O vacancy with 2 added H atoms near the monoclinic HfO2(001)/amorphous SiO2 interface, 0.2 Å from interface 1 in m-HfO2 by DFT-r2SCAN (remark: one site in one model; the defect moves or rebonds away from this site; the passivant doesn't stay bonded at the defect; not checked against measurements) -> binding energy (positive if bound) relative to 2 free H atoms (Fermi level at the VBM of monoclinic HfO2) 9.25 eV, binding energy (positive if bound) relative to 2 free H atoms (Fermi level at mid-gap of monoclinic HfO2) 4.67 eV
V_O–2H complex near the Al2O3/Ga-terminated GaAs(001) interface, 0.1 Å into the amorphous Al2O3 from interface 1, the upper cation-terminated (001) face of GaAs against Al2O3 by HISS (remark: one site in one model; not checked against measurements) -> binding energy of 2 H relative to free atoms (positive = bound), in charge state -1 before and after 4.81 eV
O-deficient site (V_O) with 2 H added, close to the a-Al2O3/a-SiO2 interface, distance from interface 1 into the amorphous Al2O3: 2.6 Å by DFT-HSE06 (remark: one site in one model; not checked against measurements) -> binding energy of 2 H relative to free atoms (positive = bound), in charge state 0 before and after 5.99 eV, Eb relative to 2 free H atoms (positive if bound), EF at the CBM of a-Al2O3 5.99 eV
a regular Si-Si bond with added 2 H near the interface of SiO2 on Si0.75Ge0.25(001) strained to Si, 1.6 Å into the Si0.75Ge0.25 from interface 1 by DFT-HSE06 (remark: one site in one model; the defect moves or rebonds away from this site; its depth differs with its charge; not checked against measurements) -> binding energy of 2 H relative to free atoms (positive = bound), in charge state +1 before and after 4.75 eV
V_O–2H complex near the a-Al2O3/monolayer MoS2 interface, distance from interface 1 into the amorphous Al2O3: 1.5 Å by HISS (remark: one site in one model; includes a wider rearrangement of the stack; a lower structure may be missing; not checked against measurements) -> binding energy of 2 H relative to free atoms (positive = bound), in charge state +2 before and after 4.40 eV, binding energy (positive if bound) relative to 2 free H atoms (Fermi level at the CBM of monolayer MoS2) 4.40 eV
V_O–2H complex near the HfO2/GaN(0001) interface, 0.8 Å deep in a-HfO2 on Ga-face GaN (0001), interface 1 by HISS (remark: one site in one model; includes a wider rearrangement of the stack; not checked against measurements) -> binding energy of 2 H relative to free atoms (positive = bound), in charge state 0 before and after 4.96 eV, binding energy w.r.t. 2 gas-phase H atoms (positive when bound), Fermi level at the conduction band edge of GaN 4.96 eV
Si vacancy with added 2 H near the interface of nitrided SiO2 on 4H-SiC(11-20), interface 1, 2.2 Å inside the 4H-SiC by DFT-r2SCAN (remark: one site in one model; a nearby site is lower; a lower state of another sort isn't counted; not checked against measurements) -> binding energy (positive if bound) relative to 2 free H atoms (Fermi level at the CBM of 4H-SiC) 8.41 eV
an O vacancy with added 2 H near the interface of amorphous La2O3 on amorphous HfO2, 0.5 Å into the amorphous HfO2 from interface 1 by DFT-HSE06 (remark: one site in one model; a lower structure may be missing; the passivant doesn't stay bonded at the defect; includes a wider rearrangement of the stack; its depth differs with its charge; not checked against measurements) -> total binding energy with respect to 2 isolated H atoms (positive = stable), Fermi level at the a-La2O3 valence band edge 10.17 eV
V_Si with 2 H atoms added, near the interface of Si2N2O on Si(001), at a depth of 3.5 Å in the Si from interface 1 by DFT-r2SCAN (remark: one site in one model; a broken-symmetry spin state; an unsure charge correction; not checked against measurements) -> binding energy of 2 H relative to free atoms (positive = bound), in charge state +1 before and after 7.65 eV, binding energy vs. 2 free H atoms (bound if > 0), Fermi energy at the valence-band maximum of Si 7.53 eV, E_bind (positive = bound) referenced to 2 H atoms in vacuum, EF = (E_VBM + E_CBM)/2 of Si 7.15 eV
V_Si with 2 H atoms added, near the interface of Si4O5N2 on Si(001), at a depth of 3.4 Å in the Si from interface 1 by DFT-HSE06 (remark: one site in one model; a nearby site is lower; a lower state of another sort isn't counted; a broken-symmetry spin state; not checked against measurements) -> binding energy of 2 H relative to free atoms (positive = bound), in charge state 0 before and after 6.50 eV, E_bind (positive = bound) referenced to 2 H atoms in vacuum, EF = (E_VBM + E_CBM)/2 of Si 6.50 eV
an O vacancy with added 2 H near the interface of HfO2 on Ge(001), 0.4 Å into the amorphous HfO2 from interface 1, the upper (001) face of Ge against HfO2 by HISS (remark: one site in one model; the passivant doesn't stay bonded at the defect; not checked against measurements) -> binding energy vs. 2 free H atoms (bound if > 0), Fermi energy at the valence-band maximum of Ge 7.19 eV, E_bind (positive = bound) referenced to 2 H atoms in vacuum, EF = (E_VBM + E_CBM)/2 of Ge 6.26 eV
O-deficient site (V_O) with 2 H added, close to the a-La2O3/a-SiO2 interface, distance from interface 1 into the amorphous SiO2: 1.6 Å by DFT-r2SCAN (remark: one site in one model; the defect moves or rebonds away from this site; the passivant doesn't stay bonded at the defect; an unsure charge correction; its depth differs with its charge; not checked against measurements) -> total binding energy with respect to 2 isolated H atoms (positive = stable), Fermi level at the a-La2O3 valence band edge 9.76 eV, energy released on binding 2 free H atoms, for EF at mid-gap of amorphous La2O3 6.03 eV